At the PBE0-D3(BJ)//ωB97X-D3(BJ) level, the removal of OH from gaseous YI2(OH) to leave YI2 (remark: not checked against measurements) shows a ΔE_diss(0 K) of 5.47 eV.
At the r2SCAN+rVV10 level, the reaction O-AlMe2* + H2O → O-AlMe(OH)* + CH4 (co-reactant's ligand exchange; following O-H* + AlMe3 → O-AlMe2* + CH4; the grafted Al is bonded to one O and one OH of the surface) on amorphous InGaZnO4 surface bearing 6.9 OH groups per nm² (slab model with a 1.16 nm² lateral cell) (remark: one patch of a glass that a learned potential made; other bonds change too) shows a Bader atomic charge Q(Al) of the reacting atom in the transition-state structure of 2.49 e and a Bader atomic charge Q(C) of the reacting atom in the transition-state structure of -0.64 e.
At the r2SCAN meta-GGA level, Al interstitial in a-Ni55W45 (initially placed in the largest voids and relaxed, averaged over sites) (remark: not checked against measurements; a learned potential made the glass) shows a heat of solution relative to bulk Al of -0.56 eV.
According to DD-RSH-CAM, substitutional Sc (ScC) in cubic diamond (carbon) (remark: this method missed its lab check) has a minimum stable charge state of -1 e.
According to ωB97M-V/SMD//B3LYP-D4 with no outer waters, the aqueous [Ni(HO2)2(H2O)4] complex (octahedral, triplet, ligand bound by 2 O, protonated at O ×2; ligand, in any protonation state: peroxide) has a Ni–O(ligand) WBI of 0.24, a min. Ni–O(aqua) Wiberg bond order (WBO) of 0.14 and a Ni–H₂O Wiberg bond order (highest value) of 0.15.
At the CCSD(T)//ωB97X-D3(BJ) level, the gas-phase dissociative electron attachment e⁻ + COCl2 → ClCO + Cl⁻ (remark: not checked against measurements) shows a thermodynamic threshold energy at 0 K of -0.31 eV.
At the PBE0-D3(BJ)//ωB97X-D3(BJ) level, gaseous VCl3I (name: trichloroiodovanadium) (remark: not checked against measurements) shows an adiabatic IP of 8.96 eV and an EA_ad of 4.00 eV.
According to r2SCAN+rVV10, antipolar o-ZrO2 (Pbca) with 6.25% Sc cation substitution compensated by 1.56% vacancies on the O sublattice (εxx = εyy = -3% referred to the polar phase's (001) plane, this phase's own lowest-energy orientation, one SQS realization, Zr30Sc2O63) has a volume/cation of 33.20 Å3 and a mean in-plane stress (tensile positive) of -4.0 GPa.
According to r2SCAN on HSE06 geometries, C on O's site in β-Ga2O3 (space group C2/m) (charge +1, spin 1/2, on the O site with 3 Ga at a mean 1.87 Å, about Cs symmetry, nucleus: Ga with 3 O at 1.83 to 1.91 Å and 1 C at 1.97 Å, 1.97 Å from the atom with the most spin, mean of 2 alike) (remark: this charge is never the stable one; the isotropic part lacks core polarization; in a test radical the isotropic part was over 25% off the all-electron value) has an A_iso(⁶⁹Ga) of -27.1 MHz and a b(⁶⁹Ga) (axial hf term, A∥ = a + 2b) of 10.0 MHz.
According to B2GP-PLYP-D3(BJ)//ωB97X-D3(BJ), gaseous InMeF(dmp) (name: (3-dimethylaminopropyl)fluoro(methyl)indium) (remark: not checked against measurements; the ion is at best metastable) has a VDE of the anion after isomerisation of 0.96 eV.
At the rev-vdW-DF2 level, an ordered monolayer of the silanetriol C8H20O3Si (O-H* + R-Si(OH)3 → O-Si(OH)2R* + H2O, R = octyl) on (0001) face of α-quartz (SiO2) carrying 9.7 geminal silanol groups per square nanometre (Γ = 4.87 molecules nm⁻², 1/cell) (remark: this kind of calculation missed its lab check; the silanes aren't cross-linked) shows a film thickness from the topmost atom of the uncoated substrate to the topmost atom of the monolayer, ignoring hydrogen of 12.2 Å.
At the transition-state theory on r2SCAN+rVV10 level, tricarbonyl(trimethylenemethane)ruthenium adsorbed on a full inhibitor layer of (dimethylamino)trimethylsilane (bound by SiMe3(NMe2) + H* → SiC3H9* + C2H7N; 2.7 per nm²), less one molecule per cell, on a-Al2O3 with an OH site density of 7.2 sites/nm² (1.11 nm² of surface per supercell) (remark: not checked against measurements; one patch of a glass that a learned potential made; the slab has a lower form; with estimated vibrations) shows an Arrhenius activation energy Ea,des for desorption of the intact molecule, T = 250 °C of 0.63 eV, a log10 of the frequency factor for molecular desorption in s⁻¹ at 250 °C of 17.6, a log10(k_des/s⁻¹) for molecular desorption at 150 °C of 10.0, a log10(k_des/s⁻¹) for molecular desorption at 250 °C of 11.5 and a log10(k_des/s⁻¹) for molecular desorption at 350 °C of 12.5.
At the CCSD(T)//ωB97X-D3(BJ) level, gaseous ZnMeF (name: fluoro(methyl)zinc) (remark: not checked against measurements) shows an adiabatic IP of 10.66 eV.
According to HSE06 hybrid DFT, Re substituting for Mo in free-standing monolayer 2H-MoTe2 (remark: the spin is unsure; may be a broken-symmetry spin state; such sites, shapes and spins missed their lab check) has a N_↑ − N_↓ (q = -1) of 0.0 Bohr magnetons.
According to ωB97M-V/SMD//B3LYP-D4 with no outer waters, the aqueous [WOF3(OH)(H2O)] complex (distorted octahedral coordination, spin singlet) has an E_HOMO of -12.179 eV, a lowest unoccupied MO energy (orbital may be spatially diffuse) of -0.556 eV, an implicit solvation energy of -99.8 kJ/mol and a total dipole μ_tot of 9.75 D.
At the RPBE//rev-vdW-DF2 level, the reaction Pt(MeCp)(CH3)2* → Pt(CH3)2* + (MeCp)* on Pt(111) shows an intrinsic activation energy of the surface step, from the adsorbed reactant of 0.26 eV.
According to HSE06 + transition-state theory with a kT/h prefactor, a Si dangling bond (backed by two Si and one O) near the interface of HfO2/SiO2 on Si(001) (0.6 Å into the Si from interface 1, the upper (001) face of Si against SiO2, total charge 0, reaction: Si• + NH3 → Si-NH2 + H) (remark: one path at one site in one model; the bonds that change differ from those named; the released atom ends up bonded, not free; may include a change elsewhere in the stack; the products have a lower arrangement; not checked against measurements) has a zero-point-corrected log10 of the reverse reaction rate in s⁻¹ at 125 °C of 3.3 and a zero-point-corrected log10 of the reverse reaction rate in s⁻¹ at 400 °C of 7.4.
According to ωB97M-V without VV10//ωB97X-D3(BJ), gaseous SiF3O (name: trifluorosiloxy radical) (remark: not checked against measurements) has an average static electronic dipole polarizability of 3.81 Å3.
According to PBEsol ΔSCF on r2SCAN geometries, a vacancy of Si in Si2N2O (space group Cmc21) (charge -4, atom: Si with 2 N at 1.59 to 1.77 Å and 2 O at 1.69 to 1.71 Å, part of the defect) (remark: such values missed their lab check; the frozen core may make Si's shifts 10 to 20% too large) has a Si 2p core-level binding energy shift from the defect-free crystal of -3.33 eV.
According to r2SCAN+rVV10, pseudomorphic Pt on Au(111) (3 monolayers) has a vacuum level relative to the Fermi level of 5.67 eV, a shortest interfacial bond length to substrate Au of 2.82 Å, a net Bader charge per atom of the first layer of -0.02 e, a top-layer spin magnetic moment per atom (Hirshfeld, absolute value) of 0.39 Bohr magnetons and a d-band center of the top layer relative to the Fermi level of -2.15 eV.
According to r2SCAN meta-GGA, a stack of pseudomorphic GaP on Si(001) (interface 1) (remark: not checked against measurements) has a conduction band offset (CBM of GaP less that of Si) of 0.34 eV.
At the scalar-relativistic MP2 level, an isolated pair of neutral N and Sr atoms (lowest electronic state found, relative to the separate atoms) (remark: not checked against measurements) shows an E_int at R = 0.15 Å of 8887.8 eV, an E_int at R = 0.2 Å of 5170.7 eV, an E_int at R = 0.25 Å of 3352.4 eV, an E_int at R = 0.3 Å of 2234.8 eV, an E_int at R = 0.35 Å of 1528.8 eV and an E_int at R = 0.4 Å of 1077.2 eV.
According to harmonic transition-state theory on RPBE//rev-vdW-DF2, the reaction cyclo[C(CC)CCCCHCH]* → CCHCHC(CC)CC* on Ru(10-11) has a 200 °C forward rate constant, log10(k/s⁻¹) of 5.3, a 300 °C forward rate constant, log10(k/s⁻¹) of 6.7, a 400 °C forward rate constant, log10(k/s⁻¹) of 7.7 and a lg(k_rev/s⁻¹) at 300 °C of -0.8.
According to r2SCAN+rVV10, the reaction N-H* + MoCl5 → N-MoCl4* + HCl at a full inhibitor layer of butanoic acid (bound by nPrCOOH + NH2* → C4H7O2* + NH3; 4.3 per nm²) on amorphous Si3N4 with surface densities of 4.3 NH2 and 4.3 NH per nm² (1.16 nm² of surface per supercell) (remark: not checked against measurements; from a constrained structure, not a true saddle; its edge-sharing tetrahedra may be unusually reactive; its electronic state is in doubt; one patch of a glass that a learned potential made; the slab has a lower form) has an activation barrier from the adsorbed state of 1.85 eV.
According to r2SCAN meta-GGA, Hg on the Zr site (HgZr) in baddeleyite (zirconia) (in the q = -2 charge state) has a QTAIM charge of a single O atom 3.7 Å away from the defect centre of -1.31 e, a QTAIM charge of a single Zr atom 3.9 Å away from the defect centre of 2.63 e and a QTAIM charge of a single O atom 4.6 Å away from the defect centre of -1.36 e.
At the r2SCAN + harmonic transition-state theory level, host-network oxygen near the interface of a-InGaZn4O7 covered by a-HfO2 (1.8 Å into the amorphous HfO2 from interface 1, total charge +1, reaction: O-H → H on another O, sought towards the channel's middle) (remark: one path at one site in one model; only H's modes are counted, with one too many at the saddle; no tunnelling; not checked against measurements) shows a forward kinetic isotope effect, kH/kD, at 125 °C of 1.5, a forward kinetic isotope effect, kH/kD, at 400 °C of 1.3, a reverse H/D kinetic isotope effect at 125 °C of 1.3 and a reverse H/D kinetic isotope effect at 400 °C of 1.2.
According to RPBE ΔSCF on r2SCAN+rVV10 geometries, a C atom (bonded to 3 H and N; one of 10 alike) of intact adsorbed Ta(NMe2)5 on clean (111) surface of iridium (adsorption density 0.98 nm⁻²) (remark: its lab check passed, but had no case like this; partly dissociated, with a bond stretched by over 18%; the hole is probably overscreened in this small cell; a charge-transfer final state, so the main line may lie higher) has a C 1s core-electron binding energy (CEBE) from EF on a scale anchored to one measured line of 285.62 eV.
According to r2SCAN meta-GGA, B-substituted wurtzite Al0.75Sc0.25N (4.17% cation-site substitution) (stress-free, one Al34Sc12B2N48 SQS, most favourable unconstrained ferroelectric reversal path identified in a cell of 48 f.u.) (remark: not checked against measurements) has a polarization switching barrier of 59.7 meV per formula unit.
According to PBEsol at r2SCAN's lattice, interstitial N (N(i)) in 4H-silicon carbide (4H polytype, charge 0, Cs symmetry, local vibrational mode: the highest of 4, mainly a stretch of C-N) has an ω_harm of 1325 cm⁻¹.
At the ωB97X-D3(BJ) level, gaseous ZnH(CF3)⁻ (doublet, anion of: hydrido(trifluoromethyl)zinc) shows an interatomic distance d(Zn-H) of 1.629 Å, an interatomic distance d(Zn-C) of 2.113 Å and a C-Zn-H bond angle of 120 deg.
According to transition-state theory on rev-vdW-DF2//r2SCAN+rVV10, the reaction AsH3(g) → AsH2* + H* (dissociative adsorption) at the two atoms of one dimer (bare Ge and bare Ge) on bare Ge(001)-(2×1) surface, biaxial strain −1.5% (slab model with a 2.48 nm² lateral cell) (remark: r2SCAN+rVV10 missed its lab check on barriers) has a base-10 logarithm of the per-site rate (s⁻¹, per free site) of barrier crossing from the gas at 1 Torr and 300 °C of 0.9, a base-10 logarithm of the per-site rate (s⁻¹, per free site) of barrier crossing from the gas at 1 Torr and 400 °C of 1.1, a base-10 logarithm of the per-site rate (s⁻¹, per free site) of barrier crossing from the gas at 1 Torr and 500 °C of 1.3, a log10[k(300 °C)/s⁻¹], starting from the adsorbed state of 6.4, a log10[k(400 °C)/s⁻¹], starting from the adsorbed state of 7.3 and a log10[k(500 °C)/s⁻¹], starting from the adsorbed state of 8.0.
At the r2SCAN (VASP) level, Mg replacing B at the coherent twin interface with (111) twin plane in cubic boron arsenide (space group F-43m, No. 216) (twinned by rotation, not reflection, net charge -1) shows a Bader charge on Mg at the site closest to the fault plane of 1.5 e, a minimum Mg–As separation for the site nearest the fault plane of 2.350 Å, an off-site shift Δr(Mg) at the site closest to the fault of 0.04 Å, a net atomic charge of Mg from Bader analysis, far from the fault of 1.5 e, a shortest Mg–As bond length far from the fault of 2.347 Å and a distance of the Mg atom from its ideal site in the bulk-like region far from the fault of 0.02 Å.